Simulation summary

We ran HSE06 hybrid DFT on ZrTi2VN4 (R-3m, rhombohedral) and found that its density of states within about 0.4 eV of the Fermi level is 0.357 states/eV per atom.
We ran OFR2 on Ti5Mo2C7 (R-3m, rhombohedral) and found that its density of states within about 0.4 eV of the Fermi level is 0.285 states/eV per atom.
We ran DFT (PBEsol) on a La-for-Sr substitution (site 1 of 2) in Sr2CuO2ClBr (I4mm, tetragonal) (1 in 10) and found that its density of states within about 0.4 eV of the Fermi level is 0.103 states/eV per atom.
When Mg3Pt2PdGa3 (P31m, trigonal) is calculated with HSE06 hybrid DFT, the density of states within about 0.4 eV of the Fermi level is 0.272 states/eV per atom.
When In substituting for Ga (13-fold site) in BaPtPd2Ga4 (R-3m) (1 in 16) is calculated with DFT (PBEsol), the density of states within about 0.4 eV of the Fermi level is 0.393 states/eV per atom.
When MgLaRhGe2 (I-4m2) is calculated with OFR2, the density of states within about 0.4 eV of the Fermi level is 0.526 states/eV per atom.
We ran HSE06 hybrid DFT on an As-for-Ge substitution in BaPdSiGe2 (I4mm, tetragonal) (1 in 10) and found that its density of states within about 0.4 eV of the Fermi level is 0.301 states/eV per atom.
We ran DFT-LDA on ordered Sr0.5Ca0.5GeN (P2_1/m, monoclinic) and found that its density of states within about 0.4 eV of the Fermi level is 0.187 states/eV per atom.